Computed values

Q: What does r2SCAN+U+rVV10 give for orthorhombic Cl8Na5Ti (Cmmm)?
A: The Vzz(Ti) is 8.35 ×10²¹ V/m², the electric field gradient asymmetry η at the titanium nucleus is 0.33, the abs(CQ) for Ti is 49.8 MHz and the max. NQR freq. (Ti) is 10.6 MHz.

Q: What does DFT-r2SCAN give for orthorhombic CuLaPtY (Amm2)?
A: The Vzz(Cu) is 4.89 ×10²¹ V/m², the electric field gradient asymmetry η at the copper nucleus is 0.14, the abs(CQ) for Cu is 26.0 MHz and the max. NQR freq. (Cu) is 13.0 MHz.

Q: What does r2SCAN+rVV10 give for rhombohedral Bi2S6SnSr (R3)?
A: The Vzz(Sr) is 2.84 ×10²¹ V/m², the electric field gradient asymmetry η at the strontium nucleus is 0.00, the abs(CQ) for Sr is 21.0 MHz, the max. NQR freq. (Sr) is 3.49 MHz, the Vzz(Sn) is -0.159 ×10²¹ V/m² and the electric field gradient asymmetry η at the tin nucleus is 0.00.

Task: estimate the DFT-r2SCAN result for tetragonal AgBaMg2Zn (I4mm).
Answer: Vzz(Ba) 1.13 ×10²¹ V/m², electric field gradient asymmetry η at the barium nucleus 0.00, abs(CQ) for Ba 6.46 MHz, max. NQR freq. (Ba) 3.23 MHz, Vzz(Mg) -0.14 ×10²¹ V/m² and electric field gradient asymmetry η at the magnesium nucleus 0.57